## BiSbSTe2 (space group R3m, rhombohedral), sheet, thickness of 2 layers
PBE+D3(BJ) results
remark: doubtful
ionisation energy: 5.09 eV

## AuTeI (space group P21/c), (001) surface, 14.3 Å film
DFT (r2SCAN) results
ionisation energy: 6.15 eV

## zinc-blende BN, (1 1 0) surface plane, 7.6 Å thin film
PBE0@PBE results
ionisation energy: 7.88 eV

## In2PSb (space group P3m1, trigonal), (11-20) surface plane, 4.4 Å thin film
DFT (PBE) results
ionisation energy: 5.21 eV

## GaAl3O6 (space group R-3), (11-20) surface, 7.3 Å film
hybrid DFT (HSE06) results
ionisation energy: 8.93 eV

## TiNbO4 (space group Pnc2, orthorhombic), (0 1 0) surface plane, 9.3 Å thin film
DFT (r2SCAN) results
ionisation energy: 4.65 eV

## In2SeS (space group P63mc, hexagonal), sheet, thickness of 2 layers
DFT (LDA) results
remark: doubtful
ionisation energy: 6.37 eV

## PbSnSTe (space group R3m, rhombohedral), (11-20) surface plane, 8.6 Å thin film
DFT (PBEsol) results
ionisation energy: 4.53 eV

## vacancy-ordered double perovskite Cs2TeI6, (1 1 1) surface plane, 13.4 Å thin film
DFT (PBEsol) results
ionisation energy: 5.68 eV

## 2H-SnS2 (space group P-3m1, trigonal), sheet, thickness of 3 layers
PBE+D3(BJ) results
ionisation energy: 6.67 eV
measured: SnS2 (P-3m1): ionisation energy = 6.44 eV (single crystal, 300 K, slight surface contamination, possible band bending, XPS)

## AgInSe2 (space group P4/nmm, tetragonal), (1 0 0) surface plane, 7.8 Å thin film
DFT (PBEsol) results
ionisation energy: 4.97 eV

## α-SnS (space group Pnma), sheet, 1 layer
vdW-DF-cx results
ionisation energy: 4.53 eV
measured: SnS (Pnma): ionisation energy = 4.71 eV (single crystal, 300 K, XPS)

## Cu2InGaO4 (space group P-3m1), (11-20) surface, 6.4 Å film
DFT (PBE) results
ionisation energy: 4.91 eV

## SnHgSeTe (space group R3m), sheet, 1 layer
PBEsol+D3 results
remark: doubtful
ionisation energy: 4.77 eV

## Bi2O2Te, (101) film, ~8 Å thick, indexed on the ordered crystal's axes
DFT (PBEsol) results
ionisation energy: 4.18 eV

## Ge2STe (space group Cm, monoclinic), (0 1 0) surface plane, 10.0 Å thin film
DFT (PBEsol) results
ionisation energy: 4.71 eV